{"compound": "amorphous Ga-Zn-O with Ga:Zn = 1:2", "system": "Zn atom (bonded to 4 O; 3.34 Å from the defect) at an O vacancy (charge +2; the missing O was bonded to 4 Zn; nearest metals Zn at 2.2 Å, Zn at 2.6 Å, Zn at 2.8 Å, Ga at 3.1 Å and Zn at 3.3 Å)", "method": "r²SCAN", "remark": "such values missed their lab check; a learned potential made the glass; includes a lasting rearrangement of the glass", "⁶⁷Zn quadrupole coupling C_Q (eQV_zz/h) [MHz]": 18.1, "η (EFG)": 0.51}
{"compound": "amorphous In-Zn-O with In:Zn = 1:2", "system": "Zn atom (bonded to 4 O at 1.92 to 2.07 Å) (the higher in coupling of 2 such), defect-free, melt-quenched sample 4", "method": "r²SCAN with semicore states", "remark": "such values missed their lab check; a learned potential made the glass; the sign means little, as η is near 1", "⁶⁷Zn quadrupole coupling C_Q (eQV_zz/h) [MHz]": 22.9}
{"compound": "amorphous In-Ga-Zn-O (In:Ga:Zn = 1:3:6)", "system": "Zn atom (bonded to 4 O; to 5 O without the defect; 3.82 Å from the defect) at interstitial H (charge -1; as H on metal; nearest metals Zn at 1.7 Å, Zn at 1.7 Å, Ga at 2.9 Å, Zn at 3.1 Å and Ga at 3.4 Å)", "method": "r²SCAN", "remark": "such values missed their lab check; a learned potential made the glass; usually not the lowest form at this charge", "⁶⁷Zn quadrupole coupling C_Q (eQV_zz/h) [MHz]": 50.0, "η (EFG)": 0.05}
{"compound": "amorphous Ga-Zn-O with Ga:Zn = 1:5", "system": "Zn atom (bonded to 4 O; 2.45 Å from the defect) at interstitial H (charge +1; as a hydroxyl; nearest metals Zn at 2.4 Å, Zn at 2.5 Å, Zn at 2.5 Å, Zn at 2.6 Å and Zn at 2.8 Å)", "method": "r²SCAN", "remark": "such values missed their lab check; a learned potential made the glass; includes a lasting rearrangement of the glass", "⁶⁷Zn quadrupole coupling C_Q (eQV_zz/h) [MHz]": -17.0, "η (EFG)": 0.41}